Simulation summary

## SnSi4C5 (P3m1)
DFT (PBEsol) results
lowest optical phonon at the zone centre (negative if imaginary): 100.4 cm⁻¹

## C15 MgZn2 (Fd-3m)
vdW-DF results
lowest optical phonon at the zone centre (negative if imaginary): 44.45 cm⁻¹

## W3MoO12 (Pmm2, No. 25)
CHGNet 0.3.0 (machine-learned potential) results
lowest optical phonon at the zone centre (negative if imaginary): -86.11 cm⁻¹

## SnSi5 (P3m1, No. 156), +2.4% (0001) biaxial strain
DFT-LDA results
lowest optical phonon at the zone centre (negative if imaginary): 69.88 cm⁻¹